At the r2SCAN meta-GGA level, a Si vacancy near the interface of SiO2 on 4H-SiC(1-100) (5.5 Å into the 4H-SiC from interface 1, at a site bonded to 4 C) (remark: one site in one model; the defect moves or rebonds away from this site; the same calculation in HSE06 missed its lab check) shows a +2/+1 CTL referenced to the 4H-SiC VBM of 0.88 eV, a +1/0 CTL referenced to the 4H-SiC VBM of 1.67 eV and a 0/-1 CTL referenced to the 4H-SiC VBM of 1.36 eV.